[GGA-PBEsol] CuGeSc (space group P-62m): volume = 15.7 Å³ per atom
[HSE06] Hf2Ru (space group P-3m1): volume = 18.4 Å³ per atom